[LDA on r²SCAN+rVV10 geometries] shorted metal-ferroelectric-metal structure of Pca2_1 Hf0.5Zr0.5O2(001) with Mo(110) as top and bottom electrodes, 8 cation layers thick, ordered alloy, bcc Mo strained to match the film, abrupt interfaces, single domain, polarization relative to cubic fluorite, 1/2 extra H per outermost cation at the top interface, P pointing away from that interface (remark: not checked against measurements): change in electron barrier height at the top interface relative to the stoichiometric interface = -0.05 eV